Calculated properties

r2SCAN run on MgZn2-type LuOs2 finished: N(EF) divided by the mean N(E) on the fuller side = 1.27, fuller-side mean DOS ⟨N(E)⟩ = 0.78 per eV per atom
r2SCAN run on ScW7 (Im-3m) finished: N(EF) divided by the mean N(E) on the fuller side = 0.63, fuller-side mean DOS ⟨N(E)⟩ = 0.98 per eV per atom
r2SCAN run on LaMgAl (Imma) finished: N(EF) divided by the mean N(E) on the fuller side = 0.61, fuller-side mean DOS ⟨N(E)⟩ = 0.78 per eV per atom
r2SCAN run on Zr5CSb3 (P63/mcm) finished: N(EF) divided by the mean N(E) on the fuller side = 1.16, fuller-side mean DOS ⟨N(E)⟩ = 0.60 per eV per atom
r2SCAN run on ScZnAl (P4122) finished: N(EF) divided by the mean N(E) on the fuller side = 1.52, fuller-side mean DOS ⟨N(E)⟩ = 0.53 per eV per atom
r2SCAN run on SrAlSi (P-6m2) finished: N(EF) divided by the mean N(E) on the fuller side = 0.95, fuller-side mean DOS ⟨N(E)⟩ = 0.41 per eV per atom